Computed values

ωB97M-V//r2SCAN+rVV10 gives SiH(NMe2)3 adsorbed on α-cristobalite SiO2(101) with 4.9 Si-CH3 per nm² (non-dissociative adsorption, θ = 0.61 nm⁻²) (remark: not checked against measurements) an E_ads (negative for stable adsorption) of -0.69 eV.